Simulation summary

Calculations on Sc on Al's site next to a vacancy of Al in wurtzite AlN [P63mc] (charge -1, spin 1, about Cs symmetry, nucleus: N with 2 Al at 1.79 Å and 1 Sc at 1.96 Å, 3.29 Å from the atom with the most spin) with r2SCAN on HSE06 geometries (remark: in a test radical the isotropic part was over 25% off the all-electron value) yield an isotropic part of the nitrogen-14 hyperfine tensor of 7.72 MHz and a ¹⁴N anisotropic hyperfine constant b (A∥ = a + 2b) of 3.84 MHz.

With HSE06, we obtain for K on the Ga site in GaN (charge +1, spin 3/2, about Cs symmetry, nucleus: N with 4 Ga at 1.94 to 1.95 Å, 2.87 Å from the atom with the most spin, mean of 3 alike) (remark: a state with opposed spins is lower; the ground state is unsure) an isotropic part of the nitrogen-14 hyperfine tensor of 1.70 MHz, a ¹⁴N anisotropic hyperfine constant b (A∥ = a + 2b) of 0.91 MHz, a ¹⁴N NQCC of 0.18 MHz, an asymmetry parameter η of 0.66, an integrated spin magnetization in the atom's Voronoi volume of 0.047 electrons and a s contribution to the site's PAW-sphere spin magnetisation of 0.002 electrons.